Computed values

Task: estimate the RPBE result for V_O near the a-SiO2/a-InGaZnO4 interface, model 2 (5.4 Å into the amorphous SiO2 from interface 1, total charge 0, reaction: Si-Si + a free H atom → Si• + H-Si, or a bridge of H) (remark: one path at one site in one model; not checked against measurements).
Answer: energy of the final state relative to the neutral site alone and a free H atom -0.80 eV